Computed values

At the r2SCAN+rVV10 level, 4Ha-niobium diselenide shows an E_exfol of 22.5 meV Å⁻² and an exfoliation energy per unit area without the van der Waals term of 4.68 meV Å⁻².